Simulation summary

| compound | symmetry | system | method | result |
|---|---|---|---|---|
| AsPO₅ | P2₁2₁2₁ | - | DFT-r2SCAN | calculated band gap 3.26 eV |
| ordered In₀.₇₅Al₀.₂₅As | P4̄3m | - | DFT-HSE06 | calculated band gap 1.03 eV |
| afwillite (Ca₃Si₂O₆(OH)₂·2H₂O) | - | - | DFT-r2SCAN | electronic permittivity by r2SCAN 2.70 |
| Nb3B4 | Immm | (001) surface | DFT-r2SCAN | surface energy 3.22 J/m² |